Computed values

CrGeF6 (space group R-3) was studied in r²SCAN-L (remark: doubtful: it includes the strain energy of another functional's geometry), where its E<sub>form</sub> equals -2.46 eV/atom. Hf1 S6 Sn1 Zr1 (space group #149) was studied in LDA (remark: doubtful: it includes the strain energy of another functional's geometry), where its E<sub>form</sub> equals -1.23 eV/atom.